EuPd2Si2 (P4/nmm) by PBEsol → N(E) within ~0.2 eV of E<sub>F</sub> 1.358 states/eV per atom, electron spin polarization in an energy window around E<sub>F</sub> 67.05 %, max. atomic spin moment m<sub>s</sub> 6.655 Bohr magnetons
IrFeTi<sub>2</sub> (P4/mmm) by mBEEF → N(E) within ~0.2 eV of E<sub>F</sub> 0.521 states/eV per atom, avg. Fermi velocity v<sub>F</sub> 3.867 10⁵ m/s, electron spin polarization in an energy window around E<sub>F</sub> 32.73 %, max. atomic spin moment m<sub>s</sub> 1.596 Bohr magnetons
Cu<sub>2</sub>NiCoLa<sub>2</sub>Si<sub>4</sub> (P4mm) by LDA (remark: doubtful) → N(E) within ~0.2 eV of E<sub>F</sub> 0.534 states/eV per atom
Co<sub>3</sub>Nb<sub>3</sub>Ge<sub>2</sub>Si (P-62m) by PBEsol → N(E) within ~0.2 eV of E<sub>F</sub> 0.804 states/eV per atom, electron spin polarization in an energy window around E<sub>F</sub> 1.10 %, max. atomic spin moment m<sub>s</sub> 0.462 Bohr magnetons
BiInHg<sub>2</sub>Sr (C2/m), (010) plane strained biaxially by +1% by vdW-DF (remark: doubtful) → N(E) within ~0.2 eV of E<sub>F</sub> 0.238 states/eV per atom
BaRu2SiP (I4mm) by HSE06 → N(E) within ~0.2 eV of E<sub>F</sub> 0.319 states/eV per atom
Ni<sub>2</sub>Mo<sub>3</sub>Nb<sub>4</sub> (P-3m1) by optB86b-vdW → N(E) within ~0.2 eV of E<sub>F</sub> 1.145 states/eV per atom
Ga<sub>2</sub>MnNiZn<sub>4</sub> (P4/mmm) by HSE06 (remark: not the ground state) → N(E) within ~0.2 eV of E<sub>F</sub> 0.286 states/eV per atom, electron spin polarization in an energy window around E<sub>F</sub> -26.66 %, max. atomic spin moment m<sub>s</sub> 4.295 Bohr magnetons
Ti<sub>2</sub>S<sub>3</sub>Te (P3m1), at a pressure of 4 GPa by HSE12s → N(E) within ~0.2 eV of E<sub>F</sub> 0.241 states/eV per atom
AuLa (P6<sub>3</sub>/mmc) by PBEsol → N(E) within ~0.2 eV of E<sub>F</sub> 1.059 states/eV per atom, avg. Fermi velocity v<sub>F</sub> 2.432 10⁵ m/s
Li<sub>2</sub>Au<sub>2</sub>La (I4/mmm), (001) plane strained biaxially by +0.8% by HSE06 → N(E) within ~0.2 eV of E<sub>F</sub> 0.454 states/eV per atom
HfSc<sub>2</sub>O (P6<sub>3</sub>/mmc) by PBEsol → N(E) within ~0.2 eV of E<sub>F</sub> 0.780 states/eV per atom
PdSe (P6<sub>3</sub>/mmc) by PBEsol → N(E) within ~0.2 eV of E<sub>F</sub> 0.485 states/eV per atom, avg. Fermi velocity v<sub>F</sub> 4.694 10⁵ m/s, Voigt–Reuss–Hill shear modulus 13.57 GPa, aggregate Young's modulus Y (VRH) 39.38 GPa, elastic tensor component C<sub>11</sub> 147.8 GPa, elastic tensor component C<sub>12</sub> 136.3 GPa
AlPtV (P6<sub>3</sub>/mmc), using the MnPtAl cell parameters by LAK → N(E) within ~0.2 eV of E<sub>F</sub> 0.753 states/eV per atom, electron spin polarization in an energy window around E<sub>F</sub> 49.62 %, max. atomic spin moment m<sub>s</sub> 2.025 Bohr magnetons
Al<sub>2</sub>B<sub>2</sub>NAs<sub>3</sub> (Amm2) by optB88-vdW → N(E) within ~0.2 eV of E<sub>F</sub> 0.137 states/eV per atom
rock-salt InP (Fm-3m) by PBEsol+SOC → N(E) within ~0.2 eV of E<sub>F</sub> 0.542 states/eV per atom, avg. Fermi velocity v<sub>F</sub> 7.371 10⁵ m/s